CaPt2Ge2 [P4/nmm] | TASK (remark: not checked against measurements; the lattice has imaginary phonons at 295 K in one or more functionals) | S_F, summed over both spins: 22.1 Å⁻² | mean Fermi velocity v_F: 7.24 ×10⁵ m/s | electronic density of states at the Fermi energy, N(E_F): 0.369 states/(eV atom)
gas-phase reaction Al(C2H5)Br2 → Al(C2H5)Br + Br | a collision-limit estimate on r2SCAN-D4//PBE0-D3(BJ) with Lindemann falloff (remark: not checked against measurements) | common logarithm of an upper bound to k in s⁻¹ at 300 °C, N2 bath gas at 100 Pa: -20.5
hydroxylated (-111)-oriented monoclinic HfO2 surface with 2.3 × 10¹⁴ terminal and 2.3 × 10¹⁴ bridging OH per cm², band of the Hf-O stretch of OH bonded to two Hf (mixed with the skeletal bend at Hf bonded to three Cl and three O; one mode per cell) at the reacting site before the step O-HfCl3* + H2O → O-HfCl2(OH)* + HCl (earlier: HfCl4 binds at O-H and loses Cl as HCl), cell area 1.3 nm² | DFT (PBEsol) (remark: such values missed their lab check in r2SCAN+rVV10; less sure, as it couples to atoms that were held) | harmonic frequency ω: 425 cm⁻¹
gas-phase electron-impact dissociative ionization e + AsOBr → AsBr⁺ + O + 2e | B2GP-PLYP-D3(BJ)//ωB97X-D3(BJ) (remark: not checked against measurements) | thermochemical threshold at 0 K: 13.83 eV
BaTl4 [C2/m], r2SCAN-optimized geometry with lattice parameters b < c < a | LAK | mean Fermi velocity v_F: 5.87 ×10⁵ m/s
methylated amorphous SiO2 (a model of SiOCH), with 2.8 Si-CH3 and 1.4 OH per nm², reaction O-H* + SiCl4 → O-SiCl3* + HCl, 1.45 nm² cell | ωB97M-V//r2SCAN+rVV10 with a CCSD(T) cluster correction (remark: r2SCAN+rVV10 missed its lab check on barriers; one patch of a glass that a learned potential made; the slab may have a lower form) | transition-state energy referenced to the reactants at infinite separation: 0.65 eV
gaseous SnFI, name: fluoroiodotin | ωB97M-V//ωB97X-D3(BJ) (remark: not checked against measurements; probably a little low, as the bonds to iodine come out too short) | EA (vertical): 1.33 eV | vertical detachment energy of the anion: 1.64 eV
polar dissociation of an isolated MoCl5(OH) molecule to MoCl4(OH)⁺ and Cl⁻ by electron impact | ωB97M-V//ωB97X-D3(BJ) (remark: not checked against measurements) | thermochemical threshold at 0 K: 6.62 eV
Si(100)-(2×1), with one OH and one H on each dimer, and every OH on the same side of the row, F atom (bonded to Si of the surface; one of 3 alike) of reacted ClF3 (split into Cl (on Si) and 3 × F (on Si)), coverage 0.85 per nm² | r2SCAN ΔSCF on r2SCAN+rVV10 geometries (remark: not checked against measurements; other products may be lower) | F 1s BE shift (ref. average of the inequivalent Cl-bonded F atoms in ClF3 gas): -3.51 eV | initial-state part of the F 1s shift (relative to F bonded to Cl in gaseous ClF3, the mean over its unlike such atoms): -1.81 eV | final-state (screening) part of the F 1s shift (relative to F bonded to Cl in gaseous ClF3, the mean over its unlike such atoms): -1.70 eV
amorphous multicomponent oxide with In, Ga and Zn cations in a mole ratio of 10:1:1, O atom (bonded to 4 In at 2.09 to 2.26 Å), undefected host, quenched structure no. 1 | r2SCAN with semicore states (remark: such values missed their lab check; a learned potential made the glass) | C_Q(¹⁷O): -2.04 MHz
elementary step SiFI3* → SiI3* + F* over the silicon-terminated (021) facet of C49-phase TiSi2 (axis convention a < c < b) | harmonic transition-state theory on RPBE//rev-vdW-DF2 (remark: the path may rise further; only an estimate, as no saddle converged; the reactant is unbound in this method, so this means little) | log10 of the forward rate constant in s⁻¹ at 200 °C: 10.2 | log10 of the forward rate constant in s⁻¹ at 300 °C: 10.7 | log10 of the forward rate constant in s⁻¹ at 400 °C: 11.0
C on O's site near the interface of amorphous SiO2 on amorphous InGaZnO4 (model 2), 6.6 Å into the amorphous InGaZnO4 from interface 1 | hybrid DFT (HSE06) (remark: one site in one model; a metastable level; the glass itself may hold the carrier; includes a wider rearrangement of the stack; this method missed its lab check) | (+1/0) charge transition level above the VBM of amorphous InGaZnO4: 2.25 eV